DFT results

4H-SiC (P63mc), La on C's site, 4H polytype, hexagonal (h) C site, charge +3, La relaxed off the site, no free-carrier scattering, 1e20 defects/cm³, averaged over directions
functional: r2SCAN + T-matrix and Boltzmann transport
remark: this method missed its lab check on dopants that give free carriers
lattice thermal conductivity κ_L at room temperature in the mass-only approximation for defect scattering: 148 W/(m K)

WSi₂ (I4/mmm), palladium diffusing by the vacancy mechanism, substitutional on the Si site, paired with a Si vacancy, chemical potentials limited by the elemental phases or spontaneous vacancy formation, competing compounds neglected
functional: RPBE on r2SCAN geometries
remark: the same calculation in r2SCAN missed its lab check; may not be converged with the cell's size; diffusion in real samples may be far faster
activation energy of diffusion with equilibrium vacancies, W-rich: 2.09 eV
activation energy of diffusion with equilibrium vacancies, Si-rich: 2.55 eV

β-Si3N4(0001) with 6.0 NH2 and 6.0 NH per nm², etch step (*N)2(*NH)TiF + HCl(g) → (*N)2TiClF···*NH2 (HCl adding across the Ti-N back bond (to *NH); Ti in place of the reacting Si atom), 1.50 nm² cell
functional: r2SCAN+rVV10
change in outward dipole moment per cell after the reaction step and removal of any gaseous product, relative to the surface before the step: -0.48 e Å

MoO₂Br₂ on O-precovered Mo(321) (10.8 O/nm²), supercell area of 1.11 nm²
functional: rev-vdW-DF2
remark: this method missed its lab check on clean surfaces; the layer rearranges into a higher form than its reference, and a lower one may exist
ΔE_ads (negative for stable adsorption): -3.41 eV

monoclinic ZrO₂ (P2₁/c), complex formed by fluorine in an interstitial position and substitutional niobium on the zirconium site, charge -2, spin 1, about C1 symmetry, nucleus: O with 2 Zr at 2.04 to 2.10 Å, 1 Nb at 2.18 Å and 1 F at 2.30 Å, 2.18 Å from the atom with the most spin
functional: PBEsol on HSE06 geometries
isotropic part of the ¹⁷O hyperfine tensor: 0.93 MHz
anisotropic part b of the ¹⁷O hyperfine interaction (A∥ = a_iso + 2b): 1.34 MHz
C_Q(¹⁷O): 2.57 MHz
site spin magnetisation (Voronoi-cell integration): 0.044 electrons

unmodified GaN (101̄0) surface, ordered monolayer of the amine C8H19N (R-NH2 → RNH2*, R = octyl), 2.43 molecules/nm², 2 per cell
functional: rev-vdW-DF2
remark: this kind of calculation missed its lab check; such changes were mostly too negative; protons moved, so the layer isn't quite the equation's product
work function shift ΔΦ on coating (vacuum-level step, excluding band bending): -0.88 eV

rhombohedral LaAlO₃ (R3̄c), complex formed by a vacant oxygen site and substitutional silicon on the aluminum site, charge +1, atom: Al with 5 O at 1.84 to 1.88 Å, 2.0 Å from the defect
functional: DFT (r2SCAN)
Al Bader charge q (ground state): 2.37 e
defect-induced change in the Bader charge on aluminum: -0.15 e

gallium zinc oxide (amorphous, 2 Ga per 1 Zn), H atom (neighbours Ga at 1.72 Å (which has 3 O), Ga at 1.74 Å (4 O); nearest O at 2.69 and 2.82 Å) at an O vacancy holding one H (charge 0; as H on metal; the missing O was bonded to 2 Ga and 1 Zn; nearest metals Ga at 1.8 Å, Ga at 1.9 Å, Zn at 3.3 Å, Ga at 3.3 Å and Ga at 3.3 Å)
functional: DFT (r2SCAN)
remark: a learned potential made the glass; the structure isn't a minimum in HSE06; it may ionize in a larger cell; this form is never the stable one in HSE06
integrated s spin density within the atom's PAW sphere: 0.002 electrons

amorphous In-Ga-Zn-O (In:Ga:Zn = 1:2:1), H atom (of a hydroxyl; nearest O at 0.989 and 1.75 Å; its O has Zn at 2.02 Å (which has 4 O), In at 2.22 Å (6 O), In at 2.28 Å (6 O)) at interstitial H (charge -1; as a hydroxyl; nearest metals Zn at 2.3 Å, Ga at 2.6 Å, In at 2.7 Å, In at 2.7 Å and In at 2.8 Å)
functional: DFT (r2SCAN)
remark: such values missed their lab check, which had only other elements; a learned potential made the glass; metals trap two of the electrons, and in HSE06 such forms are almost never as stable as charge +1; includes a lasting rearrangement of the glass
²H quadrupole coupling C_Q (eQV_zz/h): 0.219 MHz
asymmetry parameter η of the electric field gradient tensor: 0.06

indium zinc oxide (amorphous, 1 In per 2 Zn), Zn atom (bonded to 4 O; 3.57 Å from the defect) at an O vacancy with two H 4.3 Å away (charge 0; as two H on metals; the missing O was bonded to 4 In; the metals nearest to the vacant site are In at 2.2 Å, In at 2.7 Å, In at 2.7 Å, In at 2.9 Å and Zn at 3.0 Å)
functional: DFT (r2SCAN)
remark: such values missed their lab check; a learned potential made the glass; includes a lasting rearrangement of the glass
electric quadrupole interaction constant C_Q(⁶⁷Zn): 28.9 MHz
asymmetry parameter η of the electric field gradient tensor: 0.64

Rh(C2H4)2(acac) adsorbed on Rh(211) precovered with 1.7 acac per nm², 1.78 nm² cell, acac: acetylacetonate
functional: rev-vdW-DF2
remark: this method missed its lab check on clean surfaces
ΔE_ads (negative for stable adsorption): -1.38 eV

Ir(111) with one fcc-bound O atom per four top-layer Ir atoms (2×2 periodicity), Cl atom (bonded to W, and to Ir of the surface; Cl-W 2.58 Å, Cl-surface Ir 2.40 Å) of intact adsorbed WOCl4, adsorbed at an areal density of 0.98/nm²
functional: PBEsol ΔSCF on r2SCAN+rVV10 geometries
remark: not checked against measurements; partly dissociated, with a bond stretched by over 18%; at best metastable, as a reacted form is lower; a bond of the surface opens
BE(Cl 2p3/2) + Φ(adsorbate-free surface) − BE(Cl 2p3/2, Cl bonded to W in WOCl₄ gas): -2.16 eV